First-principles data

compound, symmetry, system, functional, remark, result
a-HfO2 slab with 6.7 surface OH per nm², -, "reaction [C5H9O2]* + Hf(NMe2)4 → NMe2* + [C5H9O2]Hf(NMe2)3* (Hf(NMe2)4 = tetrakis(dimethylamido)hafnium) at a full inhibitor layer of pivalic acid (bound by tBuCOOH + OH* → C5H9O2* + H2O; 3.3 per nm²), 1.19 nm² cell, gas at 10 Pa", transition-state theory on ωB97M-V//r2SCAN+rVV10, not checked against measurements; a higher saddle may lie on the way; an unconfirmed saddle; one patch of a glass that a learned potential made; with estimated vibrations, "Arrhenius activation energy of the reaction from the adsorbed state (250 °C) 1.81 eV; log10 of the rate constant of the reaction from the adsorbed state in s⁻¹ (250 °C) -9.9; log10 of the forward rate per site in s⁻¹, ignoring the reverse reaction (250 °C) -19.1"
"amorphous multicomponent oxide with In, Ga and Zn cations in a mole ratio of 5:1:3", -, "O atom (bonded to 1 In, 1 Ga and 1 Zn; to 2 In, 1 Ga and 1 Zn without the defect; 1.54 Å from the defect) at interstitial H (charge -1; as a hydroxyl; nearest metals Ga at 2.4 Å, Ga at 2.6 Å, Zn at 2.6 Å, In at 2.7 Å and In at 2.8 Å)", LAK on r2SCAN geometries, "such values missed their lab check; a learned potential made the glass; it may ionize in a larger cell; metals trap two of the electrons, and in HSE06 such forms are almost never as stable as charge +1; includes a lasting rearrangement of the glass", quadrupole coupling C_Q of ¹⁷O -2.77 MHz
"one Ta atom on a perfect, vacancy-free 1T-PtSe2 ML sheet (freestanding)", -, -, HSE06+rVV10 on r2SCAN+rVV10 geometries, the same calculation in r2SCAN+rVV10 missed its lab check; may not be converged, "binding energy (at its deepest site, against the free atom, positive if bound) 7.23 eV; energy relative to the free atom (at the transition state for passing through) -5.89 eV"
α-quartz SiO2, -, "interstitial platinum, net spin 0 μB at charge 0 and 1 μB at charge -1", HISS, one charge is never the lowest (negative U); one vibration describes it poorly; such values missed their lab check, "Huang Rhys factor (charge 0, from the geometry of charge -1) 130; effective phonon energy (charge 0, along the 0/-1 configuration coordinate) 14 meV; effective phonon energy (charge -1, along the 0/-1 configuration coordinate) 12 meV; emission width at 0 K (hole capture at charge -1) 0.54 eV"
gas-phase reaction SiH3(OMe) → SiH3 + OMe, -, -, ωB97M(2)//PBE0-D3(BJ), not checked against measurements, bond dissociation enthalpy at 298 K 461.2 kJ/mol
clean (100) face of silicon with p(2×2)-ordered buckled dimers, -, "band of the umbrella of CH3 bonded to C (mixed with the wag of CH2 bonded to C and N; 5 modes per cell) at the reacting site after the step Hf(NEtMe)4 → Hf(NEtMe)3* + NEtMe*, 1.2 nm² cell", DFT (PBEsol), the product may have lower forms, harmonic wavenumber (intensity-weighted mean) 1318 cm-1
pristine monoclinic ZrO2(-111) slab after swapping 6.8 O atoms per nm² for 2 Cl atoms each, -, "removal of one surface atom as ZrCl4(g), 1.33 nm² cell", rev-vdW-DF2//r2SCAN+rVV10, "not checked against measurements; a rebuilt layer, which a real surface needn't reach; an upper bound", "removal energy (at the easiest site found, with any ligands taken from the surface) 0.90 eV"
YNiGa, Pnma, "r2SCAN structure, axes b < a < c", HSE06 hybrid DFT, -, ballistic conductance per area (across the (111) plane) 0.490 ×10¹⁵ S/m²
gas-phase dissociation InH2(NHMe)⁻ → InH(NHMe) + H⁻, -, -, ωB97M-V//ωB97X-D3(BJ), not checked against measurements, dissociation energy at 0 K 2.66 eV
Si0.25Ge0.75(001)-(2×1) with H background coverage around the reaction site, -, "reaction Si2H6(g) → SiH3* + SiH3* (dissociative adsorption) at the two atoms of one dimer (bare Si and bare Si), 2.51 nm² cell", r2SCAN+rVV10, this method missed its lab check on barriers; one random arrangement of the alloy, activation barrier (from the adsorbed state) 0.53 eV; transition-state energy (relative to the separated reactants) 0.09 eV; reverse barrier 2.72 eV; overall barrier (largest rise from any state to a later one) 0.53 eV
gas-phase dissociation Mo(NtBu)2(OH)⁺ → Mo(NtBu)2⁺ + OH, -, -, ωB97M-V//ωB97X-D3(BJ), not checked against measurements, dissociation energy at 0 K 3.97 eV
the reaction MoO2F2* + B* → MoO2F* + BF* on Mo(110), -, -, rev-vdW-DF2, "this method missed its lab check; the barrier may be too low, as DFT didn't follow the whole path; a lower minimum lies just before the saddle", activation barrier from the separately adsorbed reactants 0.41 eV
amorphous Al2O3 with 7.2 F atoms/nm², -, "surface Al atom (bonded to F and 3 O; 1.6 Å below the adsorbate-free surface's top heavy atom) beside intact adsorbed H2O, coverage 0.90 per nm²", HSE06 ΔSCF on r2SCAN+rVV10 geometries, "its lab check passed, but had no case like this; one small patch, and a learned potential made the glass; the surface is metastable, as it has a lower form; a bond of the surface opens", core-level Al 2p3/2 binding-energy shift (relative to the substrate's own line) -0.11 eV
α-PbO2-like TiO2 with 2 Ti → Lu and 1 O vacancy per 8-formula-unit cell, -, "lowest arrangement found, stress-free, space group P1", HSE06 on r2SCAN+rVV10 geometries, not checked against measurements; the α-PbO2-type cell is probably only metastable; the α-PbO2-type cell is partly reconstructed; the α-PbO2-type cell's phonons weren't tested; 4f levels left out, calculated band gap 4.42 eV
CsCl-type NiAl Σ5(210)[001] STGB decorated with C interstitials, -, 1.36 solute atoms per nm², r2SCAN meta-GGA, not checked against measurements, segregation energy from the same sort of site in bulk NiAl (negative if bound) (most stable site) -1.97 eV
clean (110) surface of tungsten, -, "reaction Hf(MeCp)2Me(OMe) → C14H19HfO* + H* (by C-H scission; Hf(MeCp)2Me(OMe) = methoxo(methyl)bis(methylcyclopentadienyl)hafnium) at a full inhibitor layer of butylphosphonic acid (bound by BuPO3H2 → PC4H10O3* + ½ H2; 5.4 per nm²), 1.48 nm² cell", rev-vdW-DF2//r2SCAN+rVV10, "not checked against measurements; from a constrained structure, not a true saddle; the inhibitors move aside, over an unknown barrier", "transition-state energy (relative to the separated reactants) 7.92 eV; activation barrier (from the adsorbed state) 8.47 eV; shift of the transition-state energy by the inhibitor (inhibited less uninhibited surface, each at its best site) 10.32 eV"
amorphous InGaZnO4 of low density (5.53 g/cm³), -, "O atom (neighbours Ga at 1.88 Å (which has 4 O), Zn at 1.91 Å (5 O), In at 2.06 Å (5 O); 2.45 Å from the defect) at an O vacancy holding one H (charge -1; as H on metal; the missing O was bonded to 1 In, 1 Ga and 2 Zn; nearest metals Zn at 1.9 Å, Ga at 1.9 Å, In at 2.3 Å, Zn at 2.4 Å and Ga at 3.5 Å)", HSE06 ΔSCF on r2SCAN geometries, "not checked against measurements; a learned potential made the glass; it may ionize in a larger cell; metals trap two of the electrons, and in HSE06 such forms are almost never as stable as charge +1; without the cell's charged background, about 0.2 eV higher per unit of positive charge", core-level O 1s binding-energy shift (relative to its element's mean in the defect-free film) -0.50 eV
"H-covered 4H-SiC(0001) with bilayer steps, apart from the reacting sites", -, "reaction NH2* → NH* + H* (decomposition of an adsorbed fragment; the group's H moves to a surface C atom that is two bonds from its site) at two neighbouring atoms of a step's edge (C-NH2 and bare C), 2.62 nm² cell", HSE06-D3(BJ)//r2SCAN+rVV10 with a ωB97M-V cluster correction, r2SCAN+rVV10 missed its lab check on barriers; the reference surface relaxed to a lower form, activation barrier 1.48 eV; reverse barrier 1.83 eV
clean (0001) surface of ruthenium, -, "reaction Mo(C6H6)2 → C12H11Mo* + H* (by C-H scission), 1.01 nm² cell", RPBE//r2SCAN+rVV10, r2SCAN+rVV10 missed its lab check on barriers; a structure isn't fully relaxed; crowded by its periodic images, transition-state energy (relative to the separated reactants) -0.13 eV
"tin at a Σ5 coincidence-site-lattice symmetric tilt boundary in fcc Rh, (210) plane and [001] tilt axis", -, 1.24 solute atoms per nm², DFT (PBEsol), the same calculation in r2SCAN missed its lab check, segregation energy from its most stable site in bulk Rh (negative if bound) (most stable site) -0.69 eV
amorphous In-Ga-Zn oxide (In:Ga:Zn = 1:2:1), -, "Ga atom (bonded to 4 O at 1.80 to 1.90 Å), defect-free, quenched sample 4", r2SCAN with semicore states, "such values missed their lab check; a learned potential made the glass; the sign means little, as η is near 1", quadrupole coupling C_Q of ⁷¹Ga 20.6 MHz
pristine (111) facet of Cu, -, "ordered monolayer of the carboxylic acid C9H18O2 (R-COOH → RCOO* + ½ H2, R = octyl), 5.21 molecules per nm², 2 per cell", rev-vdW-DF2, not checked against measurements, "reaction energy per molecule (from the uncoated surface and the gas, negative if favourable) -1.19 eV; reaction energy per area (from the uncoated surface and the gas, negative if favourable) -6.2 eV/nm²; work function of the uncoated surface 5.07 eV"
SrHg2In2, I4/mmm, r2SCAN structure, r2SCAN + Boltzmann transport with a constant relaxation time, this method missed its lab check on Hall coefficients for a constant mean free path; a component's sign depends on the scattering that is assumed, ordinary weak-field Hall coefficient at 295 K (negative if electron-like) (field along a) 2.69 ×10⁻¹⁰ m³/C; ordinary weak-field Hall coefficient at 295 K (negative if electron-like) (field along c) -0.869 ×10⁻¹⁰ m³/C; ordinary weak-field Hall coefficient at 295 K (negative if electron-like) (averaged over directions) 1.51 ×10⁻¹⁰ m³/C
"one K atom on free-standing monolayer 1T-SnS2 with two S vacancies, one in each face and as close as they can be", -, -, HSE06+rVV10 on r2SCAN+rVV10 geometries, "the same calculation in r2SCAN+rVV10 missed its lab check; the highest hop lies on one face, not in the crossing", energy relative to the free atom (at the transition state for passing through) -1.12 eV; energy relative to an adatom on the pristine sheet (at the transition state for passing through) 1.45 eV